DFT results

* amorphous germanium-arsenic-selenium (10 at.% Ge, 31 at.% As and 59 at.% Se): r2SCAN with HSE06's shift (remark: a learned potential made the glass; this method failed a lab check: Tauc gap, between like materials) calculated band gap energy by the Tauc method 1.555 eV
* amorphous Ga-Sn-Hf-O (cation ratio Ga:Sn:Hf = 64:28:8): r2SCAN with HSE06's shift (remark: a learned potential made the glass) calculated band gap energy by the Tauc method 3.064 eV, index of refraction (n) for 633 nm light 1.979
* amorphous Ti-Ta-O (cation ratio Ti:Ta = 54:46): r2SCAN with HSE06's shift (remark: a learned potential made the glass) calculated band gap energy by the Tauc method 4.193 eV, index of refraction (n) for 633 nm light 2.250
* amorphous Si60Al21Ca19 oxide: r2SCAN with HSE06's shift (remark: a learned potential made the glass) calculated band gap energy by the Tauc method 6.671 eV, index of refraction (n) for 633 nm light 1.563
* amorphous Sr-doped SiO2 (21 cation % Sr): r2SCAN with HSE06's shift (remark: a learned potential made the glass) calculated band gap energy by the Tauc method 6.562 eV, index of refraction (n) for 633 nm light 1.526
* amorphous Sb34Sn8Se58: r2SCAN with HSE06's shift (remark: a learned potential made the glass; this method failed a lab check: Tauc gap, between like materials) calculated band gap energy by the Tauc method 1.232 eV
* amorphous Ta-Zr-O (cation ratio Ta:Zr = 51:49): r2SCAN with HSE06's shift (remark: a learned potential made the glass) calculated band gap energy by the Tauc method 4.799 eV, index of refraction (n) for 633 nm light 2.153
* amorphous Hf-Ta-Y-O (cation ratio Hf:Ta:Y = 55:34:11): r2SCAN with HSE06's shift (remark: a learned potential made the glass) calculated band gap energy by the Tauc method 4.934 eV, index of refraction (n) for 633 nm light 2.105
* amorphous (Al0.52Y0.48)2O3: r2SCAN with HSE06's shift (remark: a learned potential made the glass) calculated band gap energy by the Tauc method 5.682 eV, index of refraction (n) for 633 nm light 1.837
* amorphous Ta-Al-Zr-O (cation ratio Ta:Al:Zr = 50:31:19): r2SCAN with HSE06's shift (remark: a learned potential made the glass) calculated band gap energy by the Tauc method 4.817 eV, index of refraction (n) for 633 nm light 2.024
* amorphous Ge40Sb13Se24S23: r2SCAN with HSE06's shift (remark: a learned potential made the glass; this method failed a lab check: Tauc gap, between like materials) calculated band gap energy by the Tauc method 0.924 eV
* amorphous Zr-Ti-Sc-Hf-O (cation ratio Zr:Ti:Sc:Hf = 43:24:19:14): r2SCAN with HSE06's shift (remark: a learned potential made the glass) calculated band gap energy by the Tauc method 4.411 eV, index of refraction (n) for 633 nm light 2.206
* amorphous Y-Hf-Zr-O (cation ratio Y:Hf:Zr = 37:33:30): r2SCAN with HSE06's shift (remark: a learned potential made the glass) calculated band gap energy by the Tauc method 5.270 eV, index of refraction (n) for 633 nm light 2.078
* amorphous La58Hf42 oxide: r2SCAN with HSE06's shift (remark: a learned potential made the glass) calculated band gap energy by the Tauc method 5.284 eV, index of refraction (n) for 633 nm light 2.064
* amorphous tin-germanium-tellurium (8 at.% Sn, 24 at.% Ge and 68 at.% Te): r2SCAN with HSE06's shift (remark: a learned potential made the glass; this method failed a lab check: Tauc gap, between like materials) calculated band gap energy by the Tauc method 0.387 eV
* amorphous Al-Ti-Si-Zn-O (cation ratio Al:Ti:Si:Zn = 64:19:11:6): r2SCAN with HSE06's shift (remark: a learned potential made the glass) calculated band gap energy by the Tauc method 4.479 eV, index of refraction (n) for 633 nm light 1.803